Al7Ca3Pd4 [C2/m, no. 12] | r2SCAN | C11 145 GPa | C12 57.0 GPa | C13 55.7 GPa | C22 158 GPa | C23 67.1 GPa | C33 128 GPa
CuIrMg2O6 [P21/c, no. 14] | r2SCAN | C11 243 GPa | C12 109 GPa | C13 104 GPa | C22 285 GPa | C23 102 GPa | C33 127 GPa